First-principles data

PBE+U predicts that orthorhombic La<sub>3</sub>PbVO<sub>8</sub> (space group Cmcm, #63) has a largest on-site spin moment of 0.000 μ_B. r²SCAN gives monoclinic TiNb<sub>2</sub>TaC<sub>4</sub> (space group P2/m, #10) (biaxially strained by +0.8% in the (010) plane) a length of lattice vector a of 5.479 angstrom, a unit-cell parameter b of 3.129 angstrom, a c-axis length of 5.488 angstrom, a ρ<sub>calc</sub> of 8.655 g/cm^3, an avg. NN distance r<sub>NN</sub> of 2.220 angstrom and a min. Ta–1NN distance of 2.217 angstrom. GGA-PBEsol predicts that monoclinic CdMnSe<sub>2</sub> (space group Cm, #8) ((010)-plane biaxial strain: +1.6%, cell clamped out of plane) has an effective mass of electrons of 0.15 m0. GGA-PBEsol gives tetragonal CoNi<sub>4</sub>Si<sub>10</sub> (space group I4/m, #87) (biaxially strained by -1% in the (001) plane) (remark: doubtful) a strain energy of 1.846 meV/atom. GGA-PBE gives orthorhombic Fe<sub>6</sub>CoPd (space group Amm2, #38) (remark: doubtful: it includes the strain energy of another functional's geometry) a formation enthalpy of 0.04 eV atom⁻¹. GGA-PBEsol gives rhombohedral GeVN<sub>2</sub> (space group R-3m, #166) a density of states N(E) averaged over approximately E<sub>F</sub> ± 0.2 eV of 0.456 states/eV per atom, a Fermi velocity averaged over the Fermi surface of 2.803 10⁵ m/s, an electron spin polarization in an energy window around E<sub>F</sub> of 22.96 % and a largest on-site spin moment of 0.785 μ_B. GGA-PBE predicts that trigonal NbReS<sub>2</sub>Se<sub>2</sub> (space group P3m1, #156) has a net magnetization of 0.04 Bohr magnetons per atom. HSE predicts that trigonal MgCd<sub>2</sub>PAs (space group P3m1, #156) (remark: doubtful: the step to a band edge, which was taken from another method's bands, may not hold here) has a computed band-gap energy of 0.88 eV.